Calculated properties

Compound	Space group	System	Theory	Remark	Result
a-In–Ga–Zn–O with cation ratio In:Ga:Zn = 3:1:2	-	O atom (bonded to 2 In and 2 Zn; 3.52 Å from the defect) at interstitial H (charge -1; as a hydroxyl; nearest metals Ga at 2.4 Å, In at 2.6 Å, In at 2.7 Å, Zn at 3.3 Å and In at 3.6 Å)	HSE06 on r²SCAN geometries	such values missed their lab check; a learned potential made the glass; it may ionize in a larger cell; metals trap two of the electrons, and in HSE06 such forms are almost never as stable as charge +1	C_Q(¹⁷O) 4.14 MHz
beta-MoB	-	-	r²SCAN + Boltzmann transport	this method missed its lab check	phonon-limited electrical resistivity along a at 673 K 41.5 μΩ-cm; b-axis phonon-limited resistivity at 673 K 32.4 μΩ-cm; electrical resistivity due to phonon scattering at 673 K, current along c 27.1 μΩ-cm; average electrical resistivity over crystal directions at 673 K, phonon scattering only 32.6 μΩ-cm
Ga1 In1 O4 Zn1	P2/m	Li-vacancy pair (Li_Zn–V_In), cations ordered, In site, first shell of 6 O with mean distance 2.19 Å, m_tot = 2 μB at q = 0 and 1 μB at q = -1	r²SCAN + one-dimensional multiphonon theory with HSE06 coupling	the same atoms are lower as another defect; from an extrapolated curve; near or past the s-wave limit, so it only shows fast capture; such values missed their lab check badly, and real capture can be far faster	hole capture cross section by direct multiphonon emission at room temperature for the defect in charge state -1 5.3e-14 cm²
gaseous MgF(OH)	-	name: fluoro(hydroxo)magnesium	binary-encounter-Bethe (BEB) theory on Hartree-Fock orbitals with an ωB97M-V threshold	not checked against measurements	Maxwellian electron-impact ionization rate coefficient at Te = 2 eV 7.7e-17 m³/s; Maxwellian electron-impact ionization rate coefficient at Te = 3 eV 7.4e-16 m³/s; Maxwellian electron-impact ionization rate coefficient at Te = 5 eV 5.5e-15 m³/s; Maxwellian electron-impact ionization rate coefficient at Te = 10 eV 3.1e-14 m³/s
gas-phase DEA reaction SiH2(OH)2 + e⁻ → SiH(OH)2 + H⁻	-	-	B2GP-PLYP-D3(BJ)//ωB97X-D3(BJ)	not checked against measurements	thermochemical threshold Eth(0 K) 3.44 eV
elementary step CH2CCH* + O* → CH2CC* + OH* on Cu(111)	-	-	r²SCAN+rVV10//rev-vdW-DF2	not checked against measurements	surface reaction energy ΔE, each adsorbate in its own cell -0.25 eV
a-In–Ga–Zn–O with cation ratio In:Ga:Zn = 3:1:1	-	In atom (bonded to 6 O at 2.13 to 2.27 Å), defect-free, melt-quenched sample 3	r²SCAN	such values missed their lab check, which had only other elements; a learned potential made the glass	nuclear quadrupole interaction constant C_Q(¹¹⁵In) -100 MHz; asymmetry parameter of the nuclear quadrupole interaction 0.65
bare (110) face of molybdenum	-	reaction Ru(tmm)(CO)3 → Ru(tmm)(CO)3* (between the inhibitors; Ru(tmm)(CO)3 = tricarbonyl(trimethylenemethane)ruthenium) at a full inhibitor layer of (dimethylamino)trimethylsilane (bound by SiMe3(NMe2) → SiC5H14N* + ½ H2; 2.0 per nm²), A = 1.54 nm², P = 10 Pa	transition-state theory on optB88-vdW//r²SCAN+rVV10	not checked against measurements; from a constrained structure, not a true saddle; its electronic state is in doubt; the inhibitors move aside, over an unknown barrier; the top may be a constrained point on the way into the layer; with estimated vibrations	Arrhenius activation energy referenced to the adsorbed state at 250 °C 0.50 eV; log10 of the surface reaction rate constant relative to the adsorbed state, k in s⁻¹, T = 250 °C 6.8